First-principles data

TiV2Se6, sheet by LDA => average DOS within approximately ±0.4 eV of the Fermi level 0.582 states/eV per atom, near-EF spin polarization 18.54 %, largest local spin magnetic moment μ_spin 0.711 μ_B
HfTaSi in Fmmm by r2SCAN => average DOS within approximately ±0.4 eV of the Fermi level 0.425 states/eV per atom
CrNiGe in Cmcm by r2SCAN => average DOS within approximately ±0.4 eV of the Fermi level 0.479 states/eV per atom, largest local spin magnetic moment μ_spin 3.031 μ_B
Cr2Hf2WC5 in R-3m, #166, Mo-on-W substitution (Mo_W), sublattice concentration 1/4 by PBEsol => average DOS within approximately ±0.4 eV of the Fermi level 0.489 states/eV per atom, near-EF spin polarization 33.46 %, M_tot per cell 12.45 μ_B, largest local spin magnetic moment μ_spin 1.621 μ_B
WGeSi in I4mm, #107, neutral O in an interstitial position (O_i), supercell of 36 atoms by HSE06 => average DOS within approximately ±0.4 eV of the Fermi level 0.119 states/eV per atom
NpCuPO in P4/nmm, #129, Y-on-Np substitution (Y_Np), sublattice concentration 1/8 by PBEsol => average DOS within approximately ±0.4 eV of the Fermi level 1.153 states/eV per atom, near-EF spin polarization 91.91 %, M_tot per cell 20.63 μ_B, largest local spin magnetic moment μ_spin 2.632 μ_B
Zr4Ag in I4/mmm, #139 by r2SCAN => average DOS within approximately ±0.4 eV of the Fermi level 0.953 states/eV per atom
TiWN in I41md, #109, S-on-N substitution (S_N), sublattice concentration 1/10 by optB88-vdW => average DOS within approximately ±0.4 eV of the Fermi level 0.551 states/eV per atom
BaSrTiMnSe6 in P3m1, #156 by LAK => average DOS within approximately ±0.4 eV of the Fermi level 0.264 states/eV per atom, near-EF spin polarization 45.65 %, largest local spin magnetic moment μ_spin 3.440 μ_B
Zr3SSe3Te2 in P3m1, #156, Sb-on-Te substitution (Sb_Te) (site 1 of 2), sublattice concentration 1/8 by MS-PBEl => average DOS within approximately ±0.4 eV of the Fermi level 0.234 states/eV per atom
Sc2HfIn in P4/mmm, #123, Zr-on-Sc substitution (Zr_Sc), sublattice concentration 1/16 by GAM => average DOS within approximately ±0.4 eV of the Fermi level 0.991 states/eV per atom
A15 Nb3Ir by LDA (VWN) => average DOS within approximately ±0.4 eV of the Fermi level 0.788 states/eV per atom
Ba2IrO4 in I4/mmm, #139 by MS0 => average DOS within approximately ±0.4 eV of the Fermi level 0.461 states/eV per atom
Mn2AuC in R-3m, #166, Li-on-Au substitution (Li_Au), x_Li = 25% by TM => average DOS within approximately ±0.4 eV of the Fermi level 0.510 states/eV per atom, near-EF spin polarization -34.14 %, M_tot per cell 21 μ_B, largest local spin magnetic moment μ_spin 2.820 μ_B
BaIrRhO6 in P312 by PBEsol (remark: doubtful: the average over energy may be far from the value at the Fermi level itself, and can even change the other way) => average DOS within approximately ±0.4 eV of the Fermi level 0.639 states/eV per atom
pyrite-type PdSe2, Sn-on-Pd substitution (Sn_Pd), sublattice concentration 1/8 by r2SCAN => average DOS within approximately ±0.4 eV of the Fermi level 0.558 states/eV per atom
Ni7B3 in P63mc, #186, neutral C in an interstitial position (C_i), supercell of 40 atoms by optPBE-vdW => average DOS within approximately ±0.4 eV of the Fermi level 0.525 states/eV per atom
IrBi3O7 in Cmcm, #63, S-on-O substitution (S_O) (site 2 of 4), sublattice concentration 1/28 by LDA => average DOS within approximately ±0.4 eV of the Fermi level 0.349 states/eV per atom
Ni3AgCu2Sn2 in P-4m2, #115 by r2SCAN+SOC => average DOS within approximately ±0.4 eV of the Fermi level 0.499 states/eV per atom
SrIrSi in P213 by PBEsol => average DOS within approximately ±0.4 eV of the Fermi level 0.595 states/eV per atom, G_Hill 17.11 GPa, polycrystalline Young's modulus (Hill) 48.28 GPa, elastic stiffness c11 105.3 GPa, elastic stiffness c12 82.97 GPa, elastic stiffness c44 22.78 GPa
MnVSe3 in Pm, #6, neutral Se monovacancy (v_Se) (next to 3 V), supercell of 30 atoms by r2SCAN+rVV10 => average DOS within approximately ±0.4 eV of the Fermi level 0.494 states/eV per atom, near-EF spin polarization 1.04 %, M_tot per cell 0.382 μ_B, largest local spin magnetic moment μ_spin 4.022 μ_B
La2AgCu in Pmn21, #31, Au-on-Ag substitution (Au_Ag), sublattice concentration 1/8 by HSE06 => average DOS within approximately ±0.4 eV of the Fermi level 0.696 states/eV per atom
Pd12GaSb3 in P4/mmm, #123, neutral Pd antisite on the Sb site (Pd_Sb) (site 2 of 2), supercell of 32 atoms by r2SCAN => average DOS within approximately ±0.4 eV of the Fermi level 0.540 states/eV per atom
AuCu2InS4 in I-42m, #121, neutral Au monovacancy (V_Au), supercell of 32 atoms by PBEsol (remark: doubtful: the average over energy may be far from the value at the Fermi level itself, and can even change the other way) => average DOS within approximately ±0.4 eV of the Fermi level 0.612 states/eV per atom
Hf3TaRu4 in P4/mmm, #123, neutral Ta monovacancy (V_Ta), supercell of 32 atoms by HSE06 => average DOS within approximately ±0.4 eV of the Fermi level 0.135 states/eV per atom
Sc5Ga2Te in Fmmm, #69, Si-on-Ga substitution (Si_Ga), sublattice concentration 1/8 by PBEsol => average DOS within approximately ±0.4 eV of the Fermi level 1.197 states/eV per atom
TiPdP in Pnma by PBEsol => average DOS within approximately ±0.4 eV of the Fermi level 0.737 states/eV per atom, G_Hill 72.94 GPa, polycrystalline Young's modulus (Hill) 194.3 GPa, Hill-averaged Poisson ratio 0.332, longitudinal sound speed in the polycrystalline material 6.279 km/s, transverse elastic wave velocity in the polycrystal 3.151 km/s
ordered Ge3.5Si1.5C3 in Cm, #8, P-on-C substitution (P_C) (site 1 of 6), x_P = 16.7% by TPSS => average DOS within approximately ±0.4 eV of the Fermi level 0.172 states/eV per atom
V3CrRh20 in Fmm2, #42 by GAM => average DOS within approximately ±0.4 eV of the Fermi level 1.235 states/eV per atom
NbSn3S7Se in P3m1 by HSE06+D3(BJ) => average DOS within approximately ±0.4 eV of the Fermi level 0.147 states/eV per atom
CoIn8 in P31m, #157, Mg-on-In substitution (Mg_In) (next to 9 In), sublattice concentration 1/24 by HSE06 => average DOS within approximately ±0.4 eV of the Fermi level 0.400 states/eV per atom
ScHf3Ir12 in P4/mmm, neutral He interstitial, 32-atom cell by r2SCAN => average DOS within approximately ±0.4 eV of the Fermi level 0.700 states/eV per atom